First-principles data

When a Ga atom (neighbours O at 1.83, 1.85 and 1.85 Å; H at 1.71 Å; nearest metal In at 2.95 Å; 1.71 Å from the defect) at an O vacancy holding one H (charge +1; as H on metal; the missing O was bonded to 2 In, 1 Ga and 1 Zn; nearest metals Ga at 2.0 Å, In at 2.0 Å, In at 2.5 Å, Zn at 2.8 Å and Zn at 3.5 Å) in a-InGaZnO4 (low density, 4.75 g/cc) is calculated with LAK on r2SCAN geometries (remark: such values missed their lab check; a learned potential made the glass), the ⁷¹Ga NMR quadrupolar coupling parameter C_Q is 16.9 MHz and the quadrupole asymmetry parameter η is 0.31.

When the reaction tmm* → CH2C(CH)CH2* + H* on N-terminated ε-TaN(10-11) (tmm: trimethylenemethane) is calculated with harmonic transition-state theory on r2SCAN+rVV10//rev-vdW-DF2 (remark: the same calculation in rev-vdW-DF2 missed its lab check on barriers), the log10(k_1/s⁻¹), forward step, T = 200 °C is 4.1, the log10(k_1/s⁻¹), forward step, T = 300 °C is 5.6, the log10(k_1/s⁻¹), forward step, T = 400 °C is 6.7 and the log10(k_rev/s⁻¹) at 300 °C, per site at unit coverages is 2.2.

We ran r²SCAN on an O atom (bonded to 2 Ga and 1 Zn; 3.98 Å from the defect) at an O vacancy holding one H (charge -1; as H on metal; the missing O was bonded to 3 Ga; nearest metals In at 1.6 Å, Zn at 1.7 Å, In at 2.6 Å, Ga at 2.7 Å and Zn at 3.9 Å) in amorphous phase of In-Ga-Zn-O with 1:2:1 cation stoichiometry (remark: such values missed their lab check; a learned potential made the glass; metals trap two of the electrons, and in HSE06 such forms are almost never as stable as charge +1) and found that its ¹⁷O quadrupolar coupling constant C_Q is 5.82 MHz and its quadrupole asymmetry parameter η is 0.50.

We ran HSE06//r2SCAN+rVV10 on the reaction HCl(g) → HCl(surface, split or whole) on initially bare GaN(10-10) surface at HCl coverage of 3.0 nm⁻² (0.99 nm² slab cell) (remark: not checked against measurements) and found that its coverage-averaged reaction energy, 0 → this coverage is -2.99 eV and its ΔE_r averaged over the coverage interval starting at 2.0 nm⁻² and ending at this coverage is -2.72 eV.